DFT results

HfCp(NMe2)3 adsorbed on hydroxylated wurtzite ZnO(10-10), with 3.0 terminal OH, 3.0 bridging OH and 3.0 H2O per nm², molecularly adsorbed at 0.75 per nm² / HSE06-D3//r2SCAN+rVV10 (remark: not checked against measurements; at best metastable, as a reacted form is lower in r2SCAN+rVV10) / adsorption energy E_ads (negative = exothermic): -0.95 eV
NH3* on Ru(10-15) / r2SCAN+rVV10//rev-vdW-DF2 (remark: the same calculation in rev-vdW-DF2 missed its lab check) / E_ads (negative if bound): -1.48 eV
SiI4 on the bare p(2×2)-reconstructed Si(100) surface with buckled dimers, molecularly adsorbed at 0.85 per nm² / r2SCAN+rVV10 (remark: this method missed its lab check; at best metastable, as a reacted form is lower in r2SCAN+rVV10) / adsorption energy E_ads (negative = exothermic): -0.85 eV
SiH4/fluorinated β-Ga2O3(010) (F_t 2.9 nm⁻², F_br 8.7 nm⁻²), molecularly adsorbed at 0.73 per nm² / RPA+rSE@PBEsol//r2SCAN+rVV10 (remark: not checked against measurements; the surface is metastable, as it has a lower form) / adsorption energy E_ads (negative = exothermic): -0.56 eV
ZnEt2 adsorbed on fluorinated α-Al2O3(0001), with 15.3 bridging F per nm², molecularly adsorbed at 0.73 per nm² / r2SCAN+rVV10 (remark: not checked against measurements) / adsorption energy E_ads (negative = exothermic): -0.41 eV
HCl adsorbed on RhSi(011) (MnP type, b < a < c setting) with Si termination / r2SCAN+rVV10//rev-vdW-DF2 (remark: the same calculation in rev-vdW-DF2 missed its lab check) / E_ads (negative if bound): -0.37 eV
surface-bound CH3CH(CH3)CH3 on aluminum-terminated Al3Ta(110) / RPBE//rev-vdW-DF2 (remark: the same calculation in rev-vdW-DF2 missed its lab check) / E_ads (negative if bound): 0.16 eV / ΔE_form (ref. CH4(g) and H2(g)): 2.53 eV
HfCp(NMe2)3 adsorbed on bare AlN(10-10), coverage 0.59 per nm², intact / r2SCAN+rVV10 (remark: not checked against measurements; partly dissociated, with a bond stretched by over 18%; at best metastable, as a reacted form is lower in r2SCAN+rVV10) / adsorption energy E_ads (negative = exothermic): -4.24 eV